DFT results

Formula; Theory; Remark; Result
film of Nb3Rh on CdS (10-10); r2SCAN meta-GGA; -; interfacial energy 0.25 J/m2
NiSi2(110) on Si(110); HSE06 hybrid DFT; "an idealized interface; the same calculation in r2SCAN failed its lab check"; "barrier height for electrons (ΦB,n) 0.46 eV; valence-band Schottky barrier 0.69 eV"